Computed values

Compound  Space group  System  Functional  Remark  Result
hexagonal lanthana  P-3m1  substitutional cobalt on the lanthanum site (Co_{La}), charge -1, spin 3/2, about C3v symmetry, nucleus: Co with 4 O at 2.00 to 2.08 Å, part of the defect and with the most spin  DD-PBE0 on HSE06 geometries  not checked against measurements  C_Q(⁵⁹Co) -92.1 MHz
anatase titanium dioxide  I4_1/amd  substitutional cobalt on the titanium site (Co_{Ti}), charge +2, spin 3/2, about C1 symmetry, nucleus: Co with 6 O at 1.76 to 1.93 Å, part of the defect and with the most spin  HSE06  not checked against measurements; a lower, rearranged state exists  C_Q(⁵⁹Co) -117 MHz; EFG asymmetry parameter η 0.74
wurtzite AlN  P63mc  Co on Al's site, charge -1, spin 3/2, about C3v symmetry, nucleus: Co with 4 N at 2.02 to 2.03 Å, part of the defect and with the most spin  r2SCAN on HSE06 geometries  not checked against measurements  C_Q(⁵⁹Co) -7.88 MHz
c-boron nitride  -  substitutional cobalt on the boron site (Co_{B}), charge +1, spin 1/2, about Cs symmetry, nucleus: Co with 4 N at 1.74 to 1.75 Å, part of the defect and with the most spin  r2SCAN on HSE06 geometries  not checked against measurements  C_Q(⁵⁹Co) -107 MHz
Si2N2O  Cmc21  Co on Si's site, charge +1, spin 3, about C1 symmetry, nucleus: Co with 1 O at 1.74 Å and 3 N at 1.80 to 1.91 Å, part of the defect and with the most spin  DD-PBE0 on HSE06 geometries  not checked against measurements  C_Q(⁵⁹Co) 96.0 MHz